Simulation summary

When the reaction AlMe2(OiPr) → C5H12AlO* + H* (by C-H scission, with the H going to the surface's N; AlMe2(OiPr) = isopropoxodimethylaluminium) on TiN (100), bare (1.16 nm² cell, gas at 10 Pa) is calculated with transition-state theory on rev-vdW-DF2//r²SCAN+rVV10 (remark: this method missed its lab check on sticking probabilities; the product can fall back, so it assumes a further step that takes 1 s), the log₁₀ of the net reaction rate per surface site (s⁻¹) at 150 °C, side reactions ignored is -15.6, the log₁₀ of the net reaction rate per surface site (s⁻¹) at 250 °C, side reactions ignored is -12.8, the log₁₀ of the net reaction rate per surface site (s⁻¹) at 350 °C, side reactions ignored is -10.8 and the log₁₀ of the net reaction rate per surface site (s⁻¹) at 450 °C, side reactions ignored is -9.6. When the reaction F* + HfCl4 → Cl* + HfFCl3 on F-terminated amorphous SiO$_{2}$ (4.1 F nm⁻²) (1.45 nm² cell, gas at 10 Pa) is calculated with transition-state theory on rev-vdW-DF2//r²SCAN+rVV10 (remark: this method missed its lab check on sticking probabilities; an unconfirmed saddle; one patch of a glass that a learned potential made; the slab has a lower form; with estimated vibrations), the log₁₀ of the net reaction rate per surface site (s⁻¹) at 150 °C, side reactions ignored is -7.4, the log₁₀ of the net reaction rate per surface site (s⁻¹) at 250 °C, side reactions ignored is -6.1, the log₁₀ of the net reaction rate per surface site (s⁻¹) at 350 °C, side reactions ignored is -5.1 and the log₁₀ of the net reaction rate per surface site (s⁻¹) at 450 °C, side reactions ignored is -4.4. When the reaction Et2S2 → C2H5S* + C2H5S* (Et2S2 = diethyl disulfide) on bare Ru(0001) (1.01 nm² cell, gas at 10 Pa) is calculated with transition-state theory on r²SCAN+rVV10 (remark: this method missed its lab check on sticking probabilities; an upper limit; no saddle was found), the log₁₀ of the net reaction rate per surface site (s⁻¹) at 150 °C, side reactions ignored is 4.4, the log₁₀ of the net reaction rate per surface site (s⁻¹) at 250 °C, side reactions ignored is 4.3, the log₁₀ of the net reaction rate per surface site (s⁻¹) at 350 °C, side reactions ignored is 4.3 and the log₁₀ of the net reaction rate per surface site (s⁻¹) at 450 °C, side reactions ignored is 4.2. We ran transition-state theory on ωB97M-V//r²SCAN+rVV10 on the reaction [C2H3O2]* + Hf(NMe2)4 → NMe2* + [C2H3O2]Hf(NMe2)3 (Hf(NMe2)4 = tetrakis(dimethylamido)hafnium) at a full inhibitor layer of acetic acid (bound by AcOH + NH2* → C2H3O2* + NH3; 4.3 per nm²), less one molecule per cell, on amorphous Si3N4 with 4.3 NH2 and 4.3 NH per nm² (1.16 nm² cell, gas at 10 Pa) (remark: not checked against measurements; from a constrained structure, not a true saddle; its edge-sharing tetrahedra may be unusually reactive; one patch of a glass that a learned potential made; the separated products may be too high; the slab has a lower form; with estimated vibrations) and found that its log₁₀ of the net reaction rate per surface site (s⁻¹) at 150 °C, side reactions ignored is -5.5, its log₁₀ of the net reaction rate per surface site (s⁻¹) at 250 °C, side reactions ignored is -5.4 and its log₁₀ of the net reaction rate per surface site (s⁻¹) at 350 °C, side reactions ignored is -5.3. When the reaction Ru(chd)(CO)3 → C9H7O3Ru* + H* (by C-H scission; Ru(chd)(CO)3 = tricarbonyl(1,3-cyclohexadiene)ruthenium) on clean W(110) (1.13 nm² cell, gas at 10 Pa) is calculated with transition-state theory on rev-vdW-DF2//r²SCAN+rVV10 (remark: this method missed its lab check on sticking probabilities; assumes that the H is carried off; with estimated vibrations), the log₁₀ of the net reaction rate per surface site (s⁻¹) at 150 °C, side reactions ignored is -5.7, the log₁₀ of the net reaction rate per surface site (s⁻¹) at 250 °C, side reactions ignored is -2.1, the log₁₀ of the net reaction rate per surface site (s⁻¹) at 350 °C, side reactions ignored is 0.3 and the log₁₀ of the net reaction rate per surface site (s⁻¹) at 450 °C, side reactions ignored is 2.1. When the reaction O-H* + Ru(EtCp)2 → O-Ru(EtCp)* + EtCpH (Ru(EtCp)2 = bis(ethylcyclopentadienyl)ruthenium) at a full inhibitor layer of ethanol (bound by EtOH + OH* → C2H5O* + H2O; 4.5 per nm²), less one molecule per cell, on hydroxylated (-111) surface of monoclinic ZrO$_{2}$, with 4.5 bridging OH groups per nm² (1.33 nm² cell, gas at 10 Pa) is calculated with transition-state theory on r²SCAN+rVV10 (remark: not checked against measurements; with estimated vibrations), the log₁₀ of the net reaction rate per surface site (s⁻¹) at 150 °C, side reactions ignored is -19.6, the log₁₀ of the net reaction rate per surface site (s⁻¹) at 250 °C, side reactions ignored is -16.2 and the log₁₀ of the net reaction rate per surface site (s⁻¹) at 350 °C, side reactions ignored is -13.9. We ran transition-state theory on r²SCAN+rVV10 on the reaction HfCp(OMe)3 → Hf(C5H5)(OMe)2* + OMe* (HfCp(OMe)3 = (cyclopentadienyl)trimethoxohafnium) on a-TiO$_{2}$ with an OH site density of 4.1 sites/nm² (1.46 nm² cell, gas at 10 Pa) (remark: this method missed its lab check on sticking probabilities; one patch of a glass that a learned potential made; the product can fall back, so it assumes a further step that takes 1 s; the saddle may be that of another motion; with estimated vibrations) and found that its log₁₀ of the net reaction rate per surface site (s⁻¹) at 150 °C, side reactions ignored is -5.0, its log₁₀ of the net reaction rate per surface site (s⁻¹) at 250 °C, side reactions ignored is -3.9, its log₁₀ of the net reaction rate per surface site (s⁻¹) at 350 °C, side reactions ignored is -4.7 and its log₁₀ of the net reaction rate per surface site (s⁻¹) at 450 °C, side reactions ignored is -6.7. We ran transition-state theory on rev-vdW-DF2//r²SCAN+rVV10 on the reaction O-H* + MoCl5 → O-MoCl4* + HCl at a full inhibitor layer of trichloro(propyl)silane (bound by Si(nPr)Cl3 + H* → SiC3H7Cl2* + HCl; 2.7 per nm²), less one molecule per cell, on a-Al$_{2}$O$_{3}$ with an OH site density of 7.2 sites/nm² (1.11 nm² cell, gas at 10 Pa) (remark: not checked against measurements; one patch of a glass that a learned potential made; the slab has a lower form; with estimated vibrations) and found that its log₁₀ of the net reaction rate per surface site (s⁻¹) at 250 °C, side reactions ignored is -0.1, its log₁₀ of the net reaction rate per surface site (s⁻¹) at 400 °C, side reactions ignored is -0.4 and its log₁₀ of the net reaction rate per surface site (s⁻¹) at 550 °C, side reactions ignored is -0.5. We ran transition-state theory on HSE06-D3(BJ)//r²SCAN+rVV10 on the reaction N-H* + SiMe3(NMe2) → N-SiMe3* + HNMe2 (SiMe3(NMe2) = (dimethylamino)trimethylsilane) on AlN(0001), with NH2 on three in four of the top Al atoms and NH3 on the rest (1.00 nm² cell, gas at 10 Pa) (remark: r2SCAN+rVV10 missed its lab check on sticking probabilities; a lower path may exist; the polar slab has an unscreened field) and found that its log₁₀ of the net reaction rate per surface site (s⁻¹) at 150 °C, side reactions ignored is -30.0, its log₁₀ of the net reaction rate per surface site (s⁻¹) at 250 °C, side reactions ignored is -24.9, its log₁₀ of the net reaction rate per surface site (s⁻¹) at 350 °C, side reactions ignored is -21.4 and its log₁₀ of the net reaction rate per surface site (s⁻¹) at 450 °C, side reactions ignored is -18.9. When the reaction Hf(NMe2)4 → C8H23HfN4* + H* (by C-H scission; Hf(NMe2)4 = tetrakis(dimethylamido)hafnium) at a full inhibitor layer of (dimethylamino)trimethylsilane (bound by SiMe3(NMe2) → SiC5H14N* + ½ H2; 2.0 per nm²), less one molecule per cell, on clean Mo(110) (1.54 nm² cell, gas at 10 Pa) is calculated with transition-state theory on optB88-vdW//r²SCAN+rVV10 (remark: not checked against measurements; assumes that the H is carried off; its electronic state is in doubt; with estimated vibrations), the log₁₀ of the net reaction rate per surface site (s⁻¹) at 150 °C, side reactions ignored is 4.1, the log₁₀ of the net reaction rate per surface site (s⁻¹) at 250 °C, side reactions ignored is 4.1 and the log₁₀ of the net reaction rate per surface site (s⁻¹) at 350 °C, side reactions ignored is 4.0. We ran transition-state theory on rev-vdW-DF2//r²SCAN+rVV10 on the reaction O-H* + AlMe2(OiPr) → O-AlMe2* + iPrOH (AlMe2(OiPr) = isopropoxodimethylaluminium) on Cu$_{2}$O(100) surface bearing 5.6 bridging OH groups per nm², representing the native oxide of copper (1.43 nm² cell, gas at 10 Pa) (remark: this method missed its lab check on sticking probabilities; includes a rearrangement of the surface) and found that its log₁₀ of the net reaction rate per surface site (s⁻¹) at 150 °C, side reactions ignored is 4.4, its log₁₀ of the net reaction rate per surface site (s⁻¹) at 250 °C, side reactions ignored is 4.3, its log₁₀ of the net reaction rate per surface site (s⁻¹) at 350 °C, side reactions ignored is 4.3 and its log₁₀ of the net reaction rate per surface site (s⁻¹) at 450 °C, side reactions ignored is 4.1. When the reaction O-[C4H12NSi]* + HfI4 → O-HfI3* + [C4H12NSi]I at a full inhibitor layer of bis(dimethylamino)dimethylsilane (bound by SiMe2(NMe2)2 + H* → SiC4H12N* + C2H7N; 1.7 per nm²) on amorphous HfO2 with 6.7 OH per nm² (1.19 nm² cell, gas at 10 Pa) is calculated with transition-state theory on r²SCAN+rVV10 (remark: not checked against measurements; an unconfirmed saddle; one patch of a glass that a learned potential made; with estimated vibrations), the log₁₀ of the net reaction rate per surface site (s⁻¹) at 150 °C, side reactions ignored is -18.6, the log₁₀ of the net reaction rate per surface site (s⁻¹) at 250 °C, side reactions ignored is -15.6 and the log₁₀ of the net reaction rate per surface site (s⁻¹) at 350 °C, side reactions ignored is -13.5. When the reaction Hf(OiPr)4 → Hf(OiPr)3* + OiPr* (Hf(OiPr)4 = tetraisopropoxohafnium) on a-MoO$_{3}$ surface (4.1 OH nm⁻²) representing the native oxide of molybdenum (1.46 nm² cell, gas at 10 Pa) is calculated with transition-state theory on rev-vdW-DF2//r²SCAN+rVV10 (remark: this method missed its lab check on sticking probabilities; crowded by its periodic images; from a constrained structure, not a true saddle; includes a rearrangement of the surface; one patch of a glass that a learned potential made; the product can fall back, so it assumes a further step that takes 1 s; with estimated vibrations), the log₁₀ of the net reaction rate per surface site (s⁻¹) at 150 °C, side reactions ignored is 1.6, the log₁₀ of the net reaction rate per surface site (s⁻¹) at 250 °C, side reactions ignored is -1.2, the log₁₀ of the net reaction rate per surface site (s⁻¹) at 350 °C, side reactions ignored is -3.9 and the log₁₀ of the net reaction rate per surface site (s⁻¹) at 450 °C, side reactions ignored is -5.8. When the reaction Hf(NMe2)4 → C8H23HfN4* + H* (by C-H scission; Hf(NMe2)4 = tetrakis(dimethylamido)hafnium) at a full inhibitor layer of pyridine (bound by pyridine → C5H4N* + H*; 3.8 per nm²) on clean C54-TiSi$_{2}$(001) (1.57 nm² cell, gas at 10 Pa) is calculated with transition-state theory on rev-vdW-DF2//r²SCAN+rVV10 (remark: not checked against measurements; assumes that the H is carried off; the slab has a lower form; with estimated vibrations), the log₁₀ of the net reaction rate per surface site (s⁻¹) at 150 °C, side reactions ignored is -28.5, the log₁₀ of the net reaction rate per surface site (s⁻¹) at 250 °C, side reactions ignored is -24.5 and the log₁₀ of the net reaction rate per surface site (s⁻¹) at 350 °C, side reactions ignored is -21.7. We ran transition-state theory on r²SCAN+rVV10 on the reaction MoO2Cl2 → MoO2Cl* + Cl* at a full inhibitor layer of acetylacetone (enol) (bound by Hacac → C5H7O2* + ½ H2; 2.4 per nm²), less one molecule per cell, on clean Pt(111) (1.67 nm² cell, gas at 10 Pa) (remark: not checked against measurements; the product can fall back, so it assumes a further step that takes 1 s; with estimated vibrations) and found that its log₁₀ of the net reaction rate per surface site (s⁻¹) at 250 °C, side reactions ignored is -0.1, its log₁₀ of the net reaction rate per surface site (s⁻¹) at 400 °C, side reactions ignored is -0.1 and its log₁₀ of the net reaction rate per surface site (s⁻¹) at 550 °C, side reactions ignored is -1.8. We ran transition-state theory on optB88-vdW//r²SCAN+rVV10 on the reaction SiPh(OMe)3 → SiPh(OMe)2* + OMe* (SiPh(OMe)3 = trimethoxy(phenyl)silane) on clean Cu(111) (1.48 nm² cell, gas at 10 Pa) (remark: r2SCAN+rVV10 missed its lab check on sticking probabilities; the product can fall back, so it assumes a further step that takes 1 s) and found that its log₁₀ of the net reaction rate per surface site (s⁻¹) at 150 °C, side reactions ignored is -13.3, its log₁₀ of the net reaction rate per surface site (s⁻¹) at 250 °C, side reactions ignored is -13.7, its log₁₀ of the net reaction rate per surface site (s⁻¹) at 350 °C, side reactions ignored is -14.0 and its log₁₀ of the net reaction rate per surface site (s⁻¹) at 450 °C, side reactions ignored is -14.1.